We ran r2SCAN on tetragonal TiIrPdGa (I-4m2) and found that its shortest Ir–Ga bond length is 2.70 Å, its shortest Ti–Ir bond length is 2.70 Å and its shortest Ti–Pd bond length is 2.70 Å.
When VNiPd6 (P4/mmm) is calculated with r2SCAN, the bulk resistivity times mean free path along the axis where the product is largest is 19.2 ×10⁻¹⁶ Ω m².
We ran r2SCAN on Mn5Sb4 (I4/m) and found that its Mn-3d N(EF) per eV per Mn atom is 0.22, its Sb-5s N(EF) per eV per Sb atom is 0.020 and its Sb-5p N(EF) per eV per Sb atom is 0.31.
We ran r2SCAN on KSrB5O9 (P21/c) and found that its DOS effective mass md* of the conduction band is 0.63 mₑ, its conduction band effective density of states Nc at room temperature is 1.3e+19 cm^-3, its energy separation to the next conduction band is 0.44 eV, its effective mass of holes is 6.9 mₑ, its valence band DOS mass is 5.2 mₑ and its VB effective density of states at room temperature is 3e+20 cm^-3.
When rhombohedral ScInSe2 (R3m) is calculated with HSE06, the computed E_gap is 0.40 eV.
When hexagonal Cu5Zn (P-62m) is calculated with r2SCAN, the electric field gradient (EFG) Vzz at zinc nuclei is 0.36 ×10²¹ V/m², the η of the EFG at Zn is 0.00, the absolute value of eQV_zz/h at the zinc nucleus is 1.05 MHz and the maximum zinc nuclear quadrupole resonance (NQR) frequency is 0.316 MHz.
We ran r2SCAN on monoclinic La3Ga4Al7 (C2/m) and found that its modulus of elasticity in shear is 51.6 GPa, its elastic modulus is 126 GPa, its Poisson's ratio is 0.22, its mass per unit volume is 5.11 g cm⁻³, its modulus of hydrostatic compression is 73.8 GPa and its Ranganathan–Ostoja-Starzewski anisotropy index is 0.31.
We ran r2SCAN on orthorhombic HfWGa (Pmmn) and found that its colour parameter L* is 75, its a* is 1, its CIE b* is -3 and its C*ab is 3.
We ran r2SCAN on orthorhombic ScCoIr (Imma) and found that its plasma frequency is 3.79 eV, its vF,rms is 3.69 ×10⁵ m/s, its resistivity–mean free path product (ρλ) is 14.3 ×10⁻¹⁶ Ω m², its minimum unscreened plasma frequency is 3.67 eV, its largest principal plasma frequency is 4.02 eV and its product of bulk resistivity and mean free path (ρ0λ) along the optimal axis is 13.5 ×10⁻¹⁶ Ω m².
When tetragonal La5Zn2Te (I4/mcm) is calculated with r2SCAN, the modulus of hydrostatic compression is 39.6 GPa.
When trigonal PaZrMoO6 (P-31c) is calculated with r2SCAN+U, the convex hull distance ΔE_hull is 173 meV atom⁻¹, the mass per unit volume is 7.18 g cm⁻³ and the heat of formation with spin-orbit effects included is -3.192 eV atom⁻¹.
We ran r2SCAN on cubic Ca4Ir7As6 (Im-3m) and found that its Bader volume averaged over Ca sites is 11.4 Å^3, its Bader volume averaged over Ir sites is 19.6 Å^3 and its Bader volume averaged over As sites is 17.9 Å^3.
When rhombohedral Tl4Ba3O9 (R3) is calculated with r2SCAN shifted to the HSE06 gap, the long-wavelength limit of the optical refractive index n∞ is 2.38, the clamped-ion dielectric permittivity ε(∞) is 5.64, the refractive index n (λ = 589 nm) is 2.69, the double refraction at long wavelengths is 0.040, the birefringence (λ = 589 nm) is 0.184 and the direct optical absorption onset E_onset at 1 μm⁻¹ is 1.72 eV.
We ran r2SCAN on Y3RuPt2 (P4/mmm) and found that its Y 4d orbital occupancy per atom is 2.0, its occupied Y 4d band center relative to the Fermi level is -2.68 eV, its Ru 4d orbital occupancy per atom is 7.5, its occupied Ru 4d band center relative to the Fermi level is -1.71 eV, its Pt 5d orbital occupancy per atom is 9.0 and its occupied Pt 5d band center relative to the Fermi level is -3.50 eV.
We ran r2SCAN on trigonal Co2IrSb6 (P-31m) and found that its modulus of elasticity in shear is 58.0 GPa, its elastic modulus is 147 GPa, its Poisson's ratio is 0.27, its mass per unit volume is 8.92 g cm⁻³, its modulus of hydrostatic compression is 104 GPa and its Ranganathan–Ostoja-Starzewski anisotropy index is 0.61.
When monoclinic Na2Pb3NpSe6 (C2/m) is calculated with HSE06, the computed E_gap is 1.62 eV.